aqueous Si-O scission with HF2⁻ as the etching species (Si(OSiH3)3-OSiH3 cluster for SiO2), associative attack at 1 molar etchant, with 3 more water molecules included explicitly by LC-ωPBE-D3(BJ)/SMD//B3LYP-D4 (remark: this method missed its lab check; the vibrations don't confirm a saddle) => TS2 free energy referenced to the free reactants (H-transfer step, T = 25 °C) 48.8 kJ mol⁻¹
aqueous cleavage of the Si-O bond of Si(CH3)(OH)2-OSiH3 (a cluster model of a low-k organosilicate) by HF with acetic acid, associative mechanism, 3 additional explicit waters, preformed etchant complex at 1 mol/L by r2SCAN-D4/SMD//B3LYP-D4 (remark: this method missed its lab check; in ωB97M-V/SMD it lies below a neighboring minimum, so is no barrier from that side) => TS2 free energy referenced to the free reactants (H-transfer step, T = 25 °C) 39.3 kJ mol⁻¹
aqueous cleavage of the Hf-O bond of Hf(OH)3-OTi(OH)3 (a cluster model of doped or mixed HfO2) by HF with H3O⁺, reactants plus 3 explicit H2O, preformed etchant complex conc. 1 M, incoming group attaches to the metal first by r2SCAN-D4/SMD//B3LYP-D4 (remark: this method missed its lab check; in ωB97M-V/SMD it lies below a neighboring minimum, so is no barrier from that side; includes the metal's uptake of water; the metal may hold too few waters; forms with a further bridge, which can be much lower, were left out) => G_rel of the 2nd TS (2 H transfers, T = 25 °C, zero at isolated reactants) -89.2 kJ mol⁻¹
aqueous cleavage of the Si-N bond of Si(OH)3-NHSiH3 (a cluster model of silicon nitride) by water (helped by acetic acid), associative attack at 1 molar etchant, with 3 more water molecules included explicitly by ωB97M-V/C-PCM//B3LYP-D4 (remark: this method missed its lab check; in ωB97M-V/SMD it lies below a neighboring minimum, so is no barrier from that side) => TS2 free energy referenced to the free reactants (H-transfer step, T = 25 °C) 21.6 kJ mol⁻¹
the aqueous cleavage of the Si-N bond of Si(OSi(OH)3)(OH)2-NHSiH3 (a cluster model of nitride with silica on it) by water, 3 further explicit waters, in pure water, associative path by LC-ωPBE-D3(BJ)/SMD//B3LYP-D4 (remark: this method missed its lab check; in ωB97M-V/SMD it lies below a neighboring minimum, so is no barrier from that side) => G_rel of the 2nd TS (2 H transfers, T = 25 °C, zero at isolated reactants) 59.6 kJ mol⁻¹
aqueous cleavage of the B-O bond of B(OH)2-OPO(OH)2 (a cluster model of borophosphosilicate glass) by water (helped by H3PO4), associative attack at 1 molar etchant, with 3 more water molecules included explicitly by LC-ωPBE-D3(BJ)/SMD//B3LYP-D4 (remark: this method missed its lab check; in ωB97M-V/SMD it lies below a neighboring minimum, so is no barrier from that side) => TS2 free energy referenced to the free reactants (H-transfer step, T = 25 °C) -7.4 kJ mol⁻¹
H3PO4-promoted Si–N hydrolysis of the silicon nitride model cluster Si(NH2)3-NHSi(NH2)3 in water, associative attack at 1 molar etchant, with 3 more water molecules included explicitly by PBE0-D3(BJ)/SMD//B3LYP-D4 (remark: this method missed its lab check; in ωB97M-V/SMD it lies below a neighboring minimum, so is no barrier from that side) => TS2 free energy referenced to the free reactants (H-transfer step, T = 25 °C) -42.6 kJ mol⁻¹
Si–Cl cleavage of SiH3-Cl by F⁻ (in water), associative attack at 1 molar etchant, with 3 more water molecules included explicitly by LC-ωPBE-D3(BJ)/SMD//B3LYP-D4 (remark: this method missed its lab check; no saddle was found, so a constrained structure stands in for it) => Gibbs free energy of TS2 (Si–Cl bond cleavage) relative to the separated reactants at 25 °C -1.9 kJ mol⁻¹
oxidation by aqueous peracetic acid (PAA) of the Si-H bond in silicon modeled as a Si(SiH3)(OH)2-H cluster, 3 extra explicit H2O, [etchant] = 1 M, multistep oxidation pathway by ωB97M-V/C-PCM//B3LYP-D4 (remark: this method missed its lab check; in ωB97M-V/SMD it lies below a neighboring minimum, so is no barrier from that side) => TS2 free energy referenced to the free reactants (H-transfer step, T = 25 °C) 53.0 kJ mol⁻¹
aqueous-phase Si–Cl bond breaking by F⁻ attack on a SiH(SiH3)2–Cl cluster representing silicon after halogen etching, associative attack at 1 molar etchant, with 3 more water molecules included explicitly by PBE0-D3(BJ)/SMD//B3LYP-D4 (remark: this method missed its lab check; no saddle was found, so a constrained structure stands in for it) => Gibbs free energy of TS2 (Si–Cl bond cleavage) relative to the separated reactants at 25 °C 8.9 kJ mol⁻¹
reaction of GeCl(OH)2–OGeH3 (model compound for GeO2) with HF and the H3O⁺ ion that cleaves the Ge–O linkage in water, associative mechanism, 3 additional explicit waters, preformed etchant complex at 1 mol/L by ωB97M-V/SMD//B3LYP-D4 (remark: this method missed its lab check; in ωB97M-V/SMD it lies below a neighboring minimum, so is no barrier from that side) => TS2 free energy referenced to the free reactants (H-transfer step, T = 25 °C) 14.4 kJ mol⁻¹
the aqueous cleavage of the Ge-O bond of Ge(OH)3-OGe(OH)3 (a cluster model of GeO2) by HF with H3O⁺, 3 further explicit waters, etchant at 1 mol/L, its parts already together, associative path by ωB97M-V/SMD//B3LYP-D4 (remark: this method missed its lab check; in ωB97M-V/SMD it lies below a neighboring minimum, so is no barrier from that side) => TS2 free energy referenced to the free reactants (H-transfer step, T = 25 °C) 15.4 kJ mol⁻¹
aqueous cleavage of the Si-Si bond of Si(SiH3)(CH3)(OH)-SiH3 (a cluster model of silicon with carbon) by water, microsolvated by 3 additional waters, in pure water, direct adduct-free channel by PBE0-D3(BJ)/SMD//B3LYP-D4 (remark: this method missed its lab check; in ωB97M-V/SMD it lies below a neighboring minimum, so is no barrier from that side) => G_rel of the 2nd TS (2 H transfers, T = 25 °C, zero at isolated reactants) 72.9 kJ mol⁻¹
the aqueous cleavage of the Si-N bond of Si(NH2)(OH)2-NHSiH3 (a cluster model of silicon nitride) by HF2⁻, 3 further explicit waters, etchant at 1 mol/L, associative path by ωB97M-V/C-PCM//B3LYP-D4 (remark: this method missed its lab check; in ωB97M-V/SMD it lies below a neighboring minimum, so is no barrier from that side) => TS2 free energy referenced to the free reactants (H-transfer step, T = 25 °C) 35.5 kJ mol⁻¹, TS3 free energy referenced to the free reactants (H transfer, 25 °C) 32.2 kJ mol⁻¹
oxidation of the Ge–Si bond in the SiGe cluster model Ge(GeH3)(SiH3)(OH)-SiH3 by H2O2 in aqueous solution, 3 extra explicit H2O, [etchant] = 1 M, multistep oxidation pathway by PBE0-D3(BJ)/SMD//B3LYP-D4 (remark: this method missed its lab check; no saddle was found, so a constrained structure stands in for it) => Gibbs free energy of TS2 (Ge–Si bond cleavage) relative to the separated reactants at 25 °C 61.7 kJ mol⁻¹
the aqueous cleavage of the Ge-O bond of GeH2(SiH3)-OH (a cluster model of SiGe) by H3PO4, 3 further explicit waters, etchant at 1 mol/L, associative path by LC-ωPBE-D3(BJ)/SMD//B3LYP-D4 (remark: this method missed its lab check; no saddle was found, so a constrained structure stands in for it) => Gibbs free energy of TS2 (Ge–O bond cleavage) relative to the separated reactants at 25 °C 14.4 kJ mol⁻¹
Ge-H bond cleavage in GeH(SiH3)(OH)-H (SiGe cluster model) by aqueous OH⁻, associative attack at 1 molar etchant, with 3 more water molecules included explicitly by PBE0-D3(BJ)/SMD//B3LYP-D4 (remark: this method missed its lab check; no saddle was found, so a constrained structure stands in for it) => Gibbs free energy of TS2 (Ge–H bond cleavage) relative to the separated reactants at 25 °C 100.9 kJ mol⁻¹
aqueous cleavage of the Si-O bond of Si(CH2Cl)(OH)2-OSiH3 (a cluster model of a low-k film or a silane's monolayer) by HF, associative attack at 1 molar etchant, with 3 more water molecules included explicitly by PBE0-D3(BJ)/SMD//B3LYP-D4 (remark: this method missed its lab check; in ωB97M-V/SMD it lies below a neighboring minimum, so is no barrier from that side) => TS2 free energy referenced to the free reactants (H-transfer step, T = 25 °C) 45.1 kJ mol⁻¹, relative Gibbs energy of TS3 (Si-O scission, 25 °C, separated reactants = 0) 46.7 kJ mol⁻¹
the aqueous cleavage of the Si-O bond of SiF3-OSiH3 (a cluster model of SiO2) by water (helped by H2SO4), 3 further explicit waters, etchant at 1 mol/L, its parts already together, associative path by ωB97M-V/SMD//B3LYP-D4 (remark: this method missed its lab check; in ωB97M-V/SMD it lies below a neighboring minimum, so is no barrier from that side) => TS2 free energy referenced to the free reactants (H-transfer step, T = 25 °C) 33.3 kJ mol⁻¹
Ge-H bond cleavage in Ge(SiH3)F2-H (SiGe cluster model) by aqueous HF2⁻, associative attack at 1 molar etchant, with 3 more water molecules included explicitly by PBE0-D3(BJ)/SMD//B3LYP-D4 (remark: this method missed its lab check; in ωB97M-V/SMD it lies below a neighboring minimum, so is no barrier from that side) => ΔG(isolated reactants → TS2) at 25 °C (Ge-F formation and 2 H transfers in TS2) 57.5 kJ mol⁻¹
the aqueous cleavage of the Si-C bond of Si(OH)2F-CH2SiH3 (a cluster model of SiC or SiCO) by acid hydrolysis with H3O⁺, 3 further explicit waters, etchant at 1 mol/L, direct path with no adduct by r2SCAN-D4/SMD//B3LYP-D4 (remark: this method missed its lab check; no saddle was found, so a constrained structure stands in for it; probably too high, as the hydronium must stay beside the bond) => Gibbs energy of the second transition state relative to the separated reactants (Si-O forms, Si-C breaks and H transfer, 25 °C) 160.5 kJ/mol
the aqueous cleavage of the Si-O bond of Si(OH)3-OAl(OH)3⁻ (a cluster model of a silicate of Al) by OH⁻, 3 further explicit waters, etchant at 1 mol/L, associative path by ωB97M-V/SMD//B3LYP-D4 (remark: this method missed its lab check; in ωB97M-V/SMD it lies below a neighboring minimum, so is no barrier from that side; continuum solvation is poor at so high a charge; includes the metal's uptake of water; the metal may hold too few waters; forms with a further bridge, which can be much lower, were left out) => TS2 free energy referenced to the free reactants (H-transfer step, T = 25 °C) 69.8 kJ mol⁻¹, relative Gibbs energy of TS3 (Si-O scission, 25 °C, separated reactants = 0) 74.1 kJ mol⁻¹
aqueous cleavage of the Al-O bond of [Al(OH)3-OSi(OH)3]⁻ (a cluster model of a silicate of Al) by HF with H3O⁺, reactants plus 3 explicit H2O, preformed etchant complex conc. 1 M, incoming group attaches to the metal first by r2SCAN-D4/SMD//B3LYP-D4 (remark: this method missed its lab check; in ωB97M-V/SMD it lies below a neighboring minimum, so is no barrier from that side; includes the metal's uptake of water; the metal may hold too few waters; forms with a further bridge, which can be much lower, were left out) => TS2 free energy referenced to the free reactants (H-transfer step, T = 25 °C) -59.4 kJ mol⁻¹
aqueous cleavage of the Si-As bond of SiH2(OH)-AsH2 (a cluster model of arsenic-doped silicon) by water, microsolvated by 3 additional waters, in pure water, direct adduct-free channel by DLPNO-CCSD(T)/CBS//B3LYP-D4 plus ωB97M-V/SMD solvation (remark: this method missed its lab check; in ωB97M-V/SMD it lies below a neighboring minimum, so is no barrier from that side) => TS2 free energy referenced to the free reactants (H-transfer step, T = 25 °C) 54.6 kJ mol⁻¹